Simulation summary

When Co2Fe5Mn(010) surface (space group #35) (d_slab = 3.9 Å) is calculated with PBEsol (remark: doubtful), the average nearest-neighbor distance is 2.342 Å, the vertical distance between the film's topmost and bottommost nuclei is 1.995 Å and the shortest interatomic contact is 2.136 Å.

When Nb2B3(001) surface (space group #63) (d_slab = 7.8 Å) is calculated with r2SCAN, the E_surf is 3.1 J m-2.

When NiFe15 (space group #221) is calculated with OFR2, the mean density of states in a window of roughly ±0.4 eV centred on E_F is 0.888 states/eV per atom, the degree of spin polarisation around E_F is -6.61 % and the highest spin magnetic moment among all atomic sites is 2.551 Bohr magnetons.

When a neutral oxygen interstitial in L10 NiCo (32-site supercell) is calculated with N12 (remark: doubtful), the net spin magnetization integrated over the cell is 34.41 Bohr magnetons.

We ran PBEsol on CrThS3(100) surface (space group #62) (d_slab = 3.5 Å) (remark: not the ground state) and found that its highest spin magnetic moment among all atomic sites is 3.321 Bohr magnetons.

When a neutral magnesium vacancy (site 1 of 2) in Hg2MgTe3 (space group #156) (48-atom supercell, elemental reference states) is calculated with PBEsol, the defect formation energy is 3.1 eV.

We ran PET-MAD-S 1.6 (machine-learned potential) on a neutral fluorine interstitial in zinc-blende ZnPo (in the zinc-rich limit, using a cell of 32 atoms) and found that its defect formation energy is -2.2 eV.

We ran r2SCAN+rVV10 on PdNi4Ir4 (space group #139) and found that its mean density of states in a window of roughly ±0.4 eV centred on E_F is 1.067 states/eV per atom, its degree of spin polarisation around E_F is -16.40 %, its highest spin magnetic moment among all atomic sites is 0.783 Bohr magnetons and its Ir4Ni5–Ir4Pd5 mixing energy (I4/mmm endmembers as reference) is 15.03 meV per atom.

When epsilon1-Cu3Ge(001) surface (space group #59) (d_slab = 13.5 Å) is calculated with HSE06, the mean density of states in a window of roughly ±0.2 eV centred on E_F is 0.212 states/eV per atom.

When Al4Pt2Ti(11-20) surface (space group #166) (d_slab = 10.7 Å) is calculated with HSE12s (remark: doubtful), the work function is 4.6 eV.

When substitutional tellurium on the selenium site (site 1 of 2) in a sheet of ZrSe2I2 (on 1 of 12 sublattice sites) is calculated with HSEsol (remark: doubtful), the VBM depth below vacuum is 6.4 eV.

When AlIr2NbCa (space group #119) is calculated with LDA, the mean density of states in a window of roughly ±0.2 eV centred on E_F is 0.831 states/eV per atom.

We ran r2SCAN+D3(BJ)-ATM on the (001) surface of MgY2 (space group Cmcm) (13.5 Å film) and found that its computed energy band gap is 0.0 eV.

When the (010) surface of La3In2 (space group Immm) (3.7 Å film) is calculated with mBEEF (remark: doubtful: it includes the strain energy of another functional's geometry), the E_surf is 1.0 J m-2.

We ran r2SCAN on SrCaAu2In2 (space group C2/m) and found that its mean density of states in a window of roughly ±0.4 eV centred on E_F is 0.517 states/eV per atom.

We ran r2SCAN on a neutral zinc interstitial in ZnCuAgY3Mg3 (space group #174) (27-site supercell) (remark: doubtful: a label or description may not fit the structure that was computed) and found that its mean density of states in a window of roughly ±0.4 eV centred on E_F is 0.680 states/eV per atom.